Within r2SCAN, an O atom (bonded to 1 Ga and 3 Zn at 1.83 to 2.15 Å) in low-density amorphous structure of InGaZnO4 at 5.24 grams per cubic centimetre (undefected host, quenched structure no. 4) (remark: such values missed their lab check; a learned potential made the glass) is found to have a ¹⁷O quadrupole coupling C_Q (eQV_zz/h) of 3.30 MHz and an electric-field-gradient (EFG) asymmetry η of 0.77.